We ran GGA-PBE on GaAuSc in P6_3mc ((0001) in-plane biaxial strain of +1.6%, no out-of-plane cell relaxation) and found that its average DOS within approximately ±0.2 eV of the Fermi level is 0.721 states/eV per atom, its strain-induced change in total energy is 7.782 meV atom⁻¹ and its average in-plane stress (tensile positive) is 4.138 GPa.
We ran GGA-PBE on Ta2N in I4_1/amd and found that its average DOS within approximately ±0.2 eV of the Fermi level is 0.395 states/eV per atom.